Within DD-RSH-CAM, interstitial C in InAlP2 in P-4m2 (remark: a lower state may be missing; this method missed its lab check) is found to have a charge-state transition level (+/0) referenced to the VBM of 1.21 eV, a charge-state transition level (+/0) under the CBM of 1.16 eV, a charge-state transition level (0/−) referenced to the VBM of 1.53 eV and a charge-state transition level (0/−) under the CBM of 0.85 eV.

La_Hf in the a-HfO2/a-SiO2 stack between TiN(001) contacts with 1.7 excess O per nm² (5.9 Å from the electrode's outer plane at interface 1 (with the amorphous HfO2), in the amorphous HfO2, at a site bonded to 7 O, 8.6×10¹³ per cm²) was studied in HSE06 (remark: one site in one model; includes another atom's leaving its site; includes a wider rearrangement of the stack; a hybrid's energy for a metal is a doubtful reference; not checked against measurements), where its formation energy at the electrode Fermi level, referenced to dhcp La and hcp Hf equals -1.15 eV.

Within r2SCAN on HSE06 geometries, a substitutional copper atom in diamond-cubic Ge in Fd-3m, no. 227 (at the measured lattice, charge -1, spin 1, about C3v symmetry, nucleus: Ge with 1 Cu at 2.35 Å and 3 Ge at 2.44 to 2.46 Å, 2.35 Å from the atom with the most spin, mean of 3 alike) (remark: the ground state is unsure; probably depends on the cell's size; sensitive to the k-mesh; the isotropic part lacks core polarization) is found to have an isotropic ⁷³Ge hyperfine constant of -27.5 MHz and an anisotropic ⁷³Ge hyperfine coupling constant b (A∥ = a + 2b) of -4.10 MHz.

Within harmonic transition-state theory on RPBE//rev-vdW-DF2, *CH3OH + *Cl → *CH3O + *HCl on Rh(100) (remark: freeing the products takes more than this barrier; the path's real top is probably higher; only an estimate, as no saddle converged; a reactant or product has no intact minimum) is found to have a log10 of the forward rate coefficient in s⁻¹ per surface site at 200 °C, for unit coverages of the reactants of 2.2, a log10 of the forward rate coefficient in s⁻¹ per surface site at 300 °C, for unit coverages of the reactants of 4.3 and a log10 of the forward rate coefficient in s⁻¹ per surface site at 400 °C, for unit coverages of the reactants of 5.7.

Within harmonic transition-state theory on rev-vdW-DF2, the reaction AlH(CH3)2Cl* + NiCl* → AlH(CH3)Cl* + Ni(CH3)Cl* on the Al-terminated NiAl(100) surface (remark: this method missed its lab check on barriers) is found to have a log10 of the reverse rate coefficient in s⁻¹ per surface site at 300 °C, for unit coverages of the reacting species of 4.7.

the reaction H2* + Cl* → HCl* + H* on Si-terminated tetragonal WSi2(112) precovered with 8.0 Cl per nm² (1.24 nm² of surface per periodic cell) was studied in r2SCAN+rVV10//rev-vdW-DF2 (remark: the same calculation in rev-vdW-DF2 missed its lab check on clean surfaces' barriers; the layer has a lower arrangement that the search missed; the barrier may be too high, as the path starts above the reactants' lowest state; the surface itself rearranges; may include a further rebuilding of the surface; DFT didn't follow the whole path), where its ΔETS relative to the clean surface (gas-phase reference for both) equals 1.11 eV.

Y(C17H29)(C8H8)(s) (molecular solid, space group: P21/c, formula units per primitive cell: 4) was studied in r2SCAN-D4//rev-vdW-DF2 (remark: the same calculation in rev-vdW-DF2 missed its lab check on differences between like compounds), where its ΔE_sub (static, no vibrations) equals 117.6 kJ mol⁻¹, its ΔH_subl at 298 K (est., static energy less 2RT) equals 112.6 kJ mol⁻¹ and its D4 London dispersion contribution to the sublimation energy (no vibrations) equals 84.9 kJ mol⁻¹.

An ordered monolayer of the carboxylic acid C9H18O2 (R-COOH → RCOO* + H*, R = octyl, H* on a surface anion) on clean rutile TiO2(110) (surface density 3.49 molecules per nm², 2 in each cell) was studied in BEEF-vdW on rev-vdW-DF2 geometries (remark: not checked against measurements; sensitive to the slab's thickness), where its SAM formation energy per molecule vs the unfunctionalized surface and gas-phase precursor (negative if exothermic) equals -1.70 eV.

Within PBEsol on HSE06 geometries, magnesium incorporated on the aluminum sublattice complexed with an aluminum-site vacancy in theta-Al2O3 (charge -1, spin 3/2, on the Al site with 4 O at a mean 1.77 Å and the Al site with 6 O at a mean 1.93 Å, about Cs symmetry, nucleus: Al with 6 O at 1.80 to 1.99 Å, part of the defect, 6.25 Å from the atom with the most spin) (remark: the ground state is unsure; the isotropic part lacks core polarization) is found to have an isotropic ²⁷Al HFCC of -5.29 MHz and a b(²⁷Al) = (A∥ − A_iso)/2 of 0.23 MHz.

Within RPBE at r2SCAN's lattice, Mg on C's site next to interstitial H in C in Fd-3m (charge -1, Cs symmetry, local vibrational mode: the 3rd highest of 4, mostly of atoms other than the defect's H and Mg) (remark: may depend on the cell's size and k-points) is found to have a mode frequency (harmonic) of 1368 1/cm.

Within r2SCAN, a Zn atom (bonded to 4 O; 3.77 Å from the defect) at an O vacancy (charge +2; the missing O was bonded to 2 In and 2 Zn; nearest metals In at 2.3 Å, In at 2.6 Å, Zn at 2.7 Å, Zn at 3.0 Å and Zn at 3.1 Å) in amorphous mixed oxide of indium, gallium and zinc in the atomic proportions 2:1:3 (remark: not checked against measurements; a learned potential made the glass; without the cell's charged background, about 0.2 eV higher per unit of positive charge; with the core hole its sign may differ) is found to have an initial-state zinc 1s core-electron binding energy minus its mean value in the film without defects of 0.10 eV and a change in the atom's initial-state Zn 1s binding energy on introducing the defect of 0.18 eV.

Within B3LYP-D4/C-PCM, TS2 for cleavage of the Si–N bond of SiF3–NHSiH3 (silicon nitride cluster model) by aqueous HF (6 further explicit waters, etchant at 1 mol/L, associative path; at this point: H transfer) is found to have a Si-N bond distance (bond to the leaving group) of 1.783 Å and a magnitude of the imaginary vibrational frequency of 985 1/cm.

Within LAK with a full core hole on r2SCAN geometries, an O atom (neighbours Ga at 1.83 Å (which has 4 O), Zn at 1.92 Å (3 O), Zn at 2.04 Å (4 O)) in amorphous InGaZnO4 of low density (5.24 g/cm³) (defect-free, quenched sample 6, 1 eV broadening, energy scale calibrated to ZnO's measured peak) (remark: not checked against measurements; a learned potential made the glass) is found to have a σ_peak (O K-edge absorption, 1st of 2 peaks) of 1.19 Mb and an O K-edge XAS peak cross-section (peak 2 of 2) of 0.53 Mb.

The recoil ejection of Hf from the surface of a-HfO2 (6.7 OH/nm²) (kick along the outward normal to the Hf atom, which has 7 Hf-O bonds to the surface and lies 4.27 Å below the highest atom, 1.19 nm² cell at 0 K, one trajectory after a recoil of 27.55 eV, the departing fragment being the kicked atoms with any ligands that hung on them, less any that have broken away) was studied in r2SCAN molecular dynamics (remark: a learned potential made the glass), where its drag-back force on the escaping fragment at 79.3 fs equals 9.28 eV/Å, its drag-back force on the escaping fragment at 97.3 fs equals 6.94 eV/Å, its drag-back force on the escaping fragment at 119.8 fs equals 1.14 eV/Å, its drag-back force on the escaping fragment at 145.3 fs equals 0.20 eV/Å, its drag-back force on the escaping fragment at 172.3 fs equals -1.83 eV/Å and its drag-back force on the escaping fragment at 196.3 fs equals 0.38 eV/Å.

the reaction Ru(tmm)(CO)3* → Ru(tmm)(CO)2* + CO* on Al-terminated RuAl(100) precovered with 14.9 Al per nm² (1.61 nm² cell, tmm: trimethylenemethane) was studied in harmonic transition-state theory on rev-vdW-DF2 (remark: this method missed its lab check on clean surfaces' barriers; the surface itself rearranges; an adsorbed state may be short-lived; the saddle has no imaginary mode on a rigid slab; the layer is metastable; may be too fast, as any rise to the separated fragments isn't counted), where its log10(kf/s⁻¹) at 200 °C equals 11.9, its log10(kf/s⁻¹) at 300 °C equals 12.1 and its log10(kf/s⁻¹) at 400 °C equals 12.2.

stepped Ru(10-15) with one Ru atom at a depth of 0.8 Å replaced by Pd was studied in rev-vdW-DF2 (remark: this method missed its lab check on pure metals), where its substitution energy of Pd for Ru relative to bulk Pd and bulk Ru equals -0.12 eV and its segregation energy E_seg with respect to the same type of site at a depth of 3.9 Å (negative if this site is favoured) equals -0.60 eV.

Ni(iPr-dad)2 adsorbed on Ni(111) (iPr-dad: 1,4-diisopropyl-1,4-diazabutadiene) was studied in rev-vdW-DF2, where its change in zero-point energy upon adsorption equals -0.05 eV and its q_ads (Bader) equals -0.50 e.

An O atom (neighbours Ga at 1.83 Å (which has 4 O), Ga at 1.89 Å (6 O), Ga at 2.07 Å (5 O)) in amorphous form of Ga2O3 (quenched sample no. 7, free of defects, convolved with a 1 eV broadening function, energies calibrated on the observed peak of ZnO) was studied in r2SCAN with half a core hole (remark: not checked against measurements; a learned potential made the glass), where its σ_peak (O K-edge absorption, 1st of 3 peaks) equals 1.03 Mb, its O K-edge XAS peak cross-section (peak 2 of 3) equals 1.19 Mb and its photoabsorption cross-section σ at the 3rd of 3 O K-edge peaks equals 0.46 Mb.

Within r2SCAN, C on O's site with added H near the interface of amorphous Al2O3 on β-Ga2O3(-201) (3.4 Å into β-Ga2O3 from interface 1) (remark: one site in one model; shallow levels aren't counted; the passivant doesn't stay bonded at the defect; includes a wider rearrangement of the stack; a more oxidized form may be more stable) is found to have an equilibrium charge state for EF at EV of β-Ga2O3 of 5 e and a stable charge state at EF = CBM of β-Ga2O3 of -1 e.

Within HSE06, C on O's site next to Sc on Hf's site in HfZrO4 in Pc (an ordered alloy, in its lowest form at each charge) (remark: the spin is unsure; not checked against measurements) is found to have a shift of the defect formation energy on -1.5% hydrostatic volume change, q = +1, Fermi level pinned at the valence band maximum of 64 meV, a shift of the defect formation energy on +1.5% hydrostatic volume change, q = +1, Fermi level pinned at the valence band maximum of -71 meV, a strain-induced shift in formation energy under -2% in-plane biaxial strain on (001), q = +1, EF = E_VBM of 66 meV, a strain-induced shift in formation energy under +2% in-plane biaxial strain on (001), q = +1, EF = E_VBM of -137 meV, a change in defect formation energy at -1% strain under uniaxial stress along [100], charge state +1, Fermi level at the VBM of -25 meV and a change in defect formation energy at +1% strain under uniaxial stress along [100], charge state +1, Fermi level at the VBM of 22 meV.

Al on Si's site next to F on O's site in HfSiO4 in I41/amd (charge +1, spin 1/2, about C1 symmetry, nucleus: O with 1 Al at 1.79 Å and 2 Hf at 2.20 to 2.36 Å, with the most spin) was studied in r2SCAN on HSE06 geometries, where its eQV_zz/h at the ¹⁷O nucleus equals -10.1 MHz and its Voronoi atomic spin population ρ equals 0.626 electrons.

Be on Ga's site next to Zn on Ga's site in wurtzite GaN in P63mc (net spin 1 μB at charge +1 and 0 μB at charge 0) was studied in DD-r2SCAN + one-dimensional multiphonon theory with HSE06 coupling (remark: one charge is never the lowest (negative U); other routes probably dominate; such values missed their lab check badly, and real capture can be far faster), where its direct multiphonon-emission cross section for conduction-band electron capture at room temperature, q = +1 equals 8.1e-21 cm².

Within HSE06 on r2SCAN geometries, an O atom (bonded to 1 In and 2 Ga; 3.31 Å from the defect) at interstitial H (charge -1; as a hydroxyl; nearest metals Ga at 2.5 Å, In at 2.6 Å, In at 2.6 Å, Ga at 2.6 Å and In at 3.1 Å) in amorphous In-Ga-Zn oxide (In:Ga:Zn = 3:1:1) (remark: such values missed their lab check; a learned potential made the glass; metals trap two of the electrons, and in HSE06 such forms are almost never as stable as charge +1) is found to have a ¹⁷O C_Q of 5.16 MHz.

Within HSE06-D3(BJ)//r2SCAN+rVV10, the etch step *Zn + *OH + HF(g) + HF(g) → *Zn-F + HF(g) + H2O(g) (HF turning OH into H2O, with a second HF as the proton's relay) on hydroxylated wurtzite ZnO(10-10), with 3.0 terminal OH, 3.0 bridging OH and 3.0 H2O per nm² (computational cell spanning 1.34 nm² in the surface plane) (remark: not checked against measurements) is found to have a combined adsorption energy E_ads of both molecules in the pre-reaction complex (negative if favourable) of -1.00 eV, a net energy change from isolated reactants to isolated products of -0.31 eV, an energy of the adsorbed products relative to the separated reactants of -1.61 eV and a combined desorption energy of the two volatile products of 1.30 eV.

C-doped InSb (F-43m, 9.0×10²⁰ cm⁻³, 6.25% of Sb sites substituted) (neutral dopants in a periodic supercell, lattice constants fixed at the undoped r2SCAN+rVV10 values, without SOC) was studied in TASK on r2SCAN geometries (remark: not checked against measurements), where its εv − εF equals 0.281 eV and its energy difference between the conduction band edge and the Fermi level (Ec − EF) equals 0.326 eV.

Within optB88-vdW//rev-vdW-DF2, the reaction Mo(CH2CHCH2)Cp(CO)2* → Mo(CH2CHCH2)Cp(CO)* + CO* on Mo(110) precovered with 4.6 O per nm² (1.75 nm² of surface per periodic cell) (remark: the same calculation in rev-vdW-DF2 missed its lab check on clean surfaces' barriers) is found to have an activation energy from the adsorbed reactant of 0.38 eV.

interstitial Sr in amorphous HfO2 (charge state +2, averaged over cells) was studied in DD-PBE0 on r2SCAN geometries (remark: not checked against measurements; a learned potential made the glass; a lower path may be missing; a saddle is unconfirmed; the glass settles at the lowest site, which raises the barrier), where its energy barrier to migrate 10 Å from the most stable site equals 6.26 eV.

Within HSE06 on r2SCAN+rVV10 geometries, planar-constrained hexagonal h-ZnO with 8.33% of the cations replaced by Ca (on a wurtzite-phase (0001) template at +2% epitaxial strain, single quasirandom Zn44Ca4O48 supercell) (remark: this method missed its lab check) is found to have a calculated energy gap (counting any defect levels) of 3.09 eV.

Within transition-state theory on RPBE with PBEsol's prefactor, a single Pd adatom at a B step (with a triangular microfacet) of Ti(0001) (remark: the same calculation in r2SCAN+rVV10 missed its lab check on barriers) is found to have a single-path rate of adatom descent at the step via the hopping mechanism at 25 °C of 1.2e-07 s⁻¹, a single-path rate of adatom descent at the step via the hopping mechanism at 100 °C of 0.00085 s⁻¹, a single-path rate of adatom descent at the step via the hopping mechanism at 250 °C of 21 s⁻¹ and a single-path rate of adatom descent at the step via the hopping mechanism at 400 °C of 5600 s⁻¹.

an isolated Re adatom on single-layer WS2 (prior to any reaction with the substrate) was studied in r2SCAN+rVV10 (remark: this method missed its lab check; the intact adatom is only metastable), where its binding energy relative to the free atom (positive = bound) equals 1.14 eV.

Within G0W0@ωB97X-D3(BJ)//ωB97X-D3(BJ), gaseous CoF (name: cobalt monofluoride) (remark: not checked against measurements; a ground state's spin is unsure; spin-contaminated) is found to have a binding energy of the occupied level numbered 1 from the HOMO, degenerate sets counted once of 8.0 eV, a binding energy of the occupied level numbered 2 from the HOMO, degenerate sets counted once of 9.6 eV, a binding energy of the occupied level numbered 3 from the HOMO, degenerate sets counted once of 10.5 eV, a binding energy of the occupied level numbered 4 from the HOMO, degenerate sets counted once of 11.1 eV, a binding energy of the occupied level numbered 5 from the HOMO, degenerate sets counted once of 11.9 eV and a binding energy of the occupied level numbered 6 from the HOMO, degenerate sets counted once of 12.8 eV.

Within r2SCAN+rVV10, the reaction B-N + CH3OH → B-OCH3 + H-N of one molecule with one B-N bond in amorphous SiBCN with 8 at.% H (Si28B24N54C8H10 model) (at one 1.51 Å bond picked as typical, with the attacked B bonded to 2 N and 1 C, and the leaving N to 1 B and 2 Si at angles of 124° and 140° to the bond, at the transition state) (remark: the glass is a bond-switching model; the attacked bond doesn't fully break) is found to have a QTAIM charge of the attacked B center of 2.20 e, a q_Bader(leaving N) of -2.13 e, a QTAIM charge of the molecule's O atom of -1.31 e and a transferred-H Bader charge of 0.60 e.